{"compound": "MgHgSe2", "space_group": "P63mc", "method": "PET-MAD-S 1.6 (machine-learned potential)", "lowest Γ-point phonon frequency excluding acoustic modes (imaginary reported as negative) [cm-1]": 22.63}